Calculated properties

Hf2 Ir6 Pt3 Zr1 in #12, -1.5% biaxial strain in the (001) plane by LDA => N(E) within ~0.4 eV of EF 0.514 states/eV per atom
Ca3 S1 Te2 in #164, on the lattice of Sr3STe2 by GW (G0W0@LDA) => calculated energy gap 2.9 eV
Ba1 Ca2 O1 P2 Sr1 in #107, -1% uniaxial strain along [001] by HSE06 => strain averaged over the two transverse directions 0.180 %
Lu1 Mg3 in #225 by PBEsol+SOC => N(E) within ~0.2 eV of EF 0.460 states/eV per atom
Fr2NaGaClF5 in I4mm by PBEsol (remark: doubtful) => hole conductivity effective mass (directional harmonic mean) 0.984 mₑ
Ga1 Si1 Sr1 in #109 by HSE06 => calculated energy gap 0.0 eV
Ba1 Cu1 Se3 Y1 in #63 by PET-MAD-S 1.6 (machine-learned potential) (remark: without LO-TO splitting) => highest-frequency Γ mode without LO–TO splitting 216 cm-1
NaCuHgSnSe4 in I-4, +1.2% biaxial strain in the (110) plane by SevenNet-0 (machine-learned potential) (remark: without LO-TO splitting) => highest-frequency Γ mode without LO–TO splitting 193 cm-1
Fe4PdPt3 in C222 by r2SCAN => net magnetization 1.8 μB/atom
La1 Pd1 Si1 in #109 by HSE06 => elastic constant C33 161.7 GPa, elastic constant C44 27.39 GPa, νH 0.359, longitudinal wave speed cL in a polycrystal 4.531 km/s, vt (polycrystal) 2.124 km/s, ΘD (elastic) 252.9 K
Ac1 Hg1 I1 O6 in #149, +1.5% biaxial strain in the (0001) plane by r2SCAN+D3(BJ) => relative permittivity εr (electronic contribution, averaged over directions) 3.887, long-wavelength refractive index n∞ averaged over polarisation directions 1.972, signed birefringence (nε − nω) -0.171
Mg3 O8 Sn2 Zn1 in #164 by r2SCAN => electron effective mass m* 0.32 mₑ
Al1 Ga6 Sb7 in #160 by PET-MAD-S 1.6 (machine-learned potential) => ΔEf -0.2 eV atom⁻¹
Au3Pd2 in Immm by PBEsol => density 16.72 g cm⁻³, mean nearest-neighbour (NN) spacing 2.807 Å, unit-cell edge length a 2.875 Å, b 3.929 Å, cell parameter along the c axis 14.13 Å, mean distance between the palladium site and the 14 closest atoms 2.982 Å
Cd3 Se4 Te1 Zn2 in #8, at 6 GPa by PBEsol => calculated energy gap 0.7 eV
Al3 Co2 Ru1 in #123 by PET-OMat-S (machine-learned potential) => ΔEf -0.6 eV atom⁻¹